With r2SCAN meta-GGA, we obtain for a B atom occupying a C lattice site (site 2 of 7) in TiHf5NbC7 in Cm (substitution level 1/21) a density of states within about 0.4 eV of the Fermi level of 0.174 states/eV per atom.

Calculations on FeCo2Si2 in Pmma with OFR2 (remark: doubtful: it includes the strain energy of another functional's geometry) yield an energy of formation of -0.38 eV per atom.

With r2SCAN+rVV10, we obtain for a Cu atom occupying an Ir lattice site in IrIn6 in P4/mmm (substitution level 1/4) (remark: doubtful) a substitution energy of 0.67 eV.

With SevenNet-l3i5 (machine-learned potential), we obtain for PtTe5(100) surface in P2/m (5.1 Å thick) a surface energy of 0.11 J/m².

With HSE06 hybrid DFT, we obtain for the (010) surface of Li2Ba2ZrS5 in C2/m (6.0 Å film) a calculated band gap of 1.37 eV.

With PBEsol+D3(BJ), we obtain for Ag2Au6Sn in Imm2 (remark: doubtful: it includes the strain energy of another functional's geometry) an energy of formation of -0.03 eV per atom.

Calculations on ScPoBr in Pmmn with PET-MAD-S 1.6+D3(BJ) (machine-learned potential) yield a bulk modulus of 23 GPa.

Calculations on a (001) slab of Y2GeSb (slab thickness of about 8 Å, indexed in the ordered cell, Y atoms nearest the surface replaced with Sc) with DFT (PBEsol) yield a mean distance to the nearest neighbour of 2.832 Å, a height between the outermost atoms of 6.718 Å and a distance from a replaced site to the nearest atom of the rest of the film of 2.870 Å.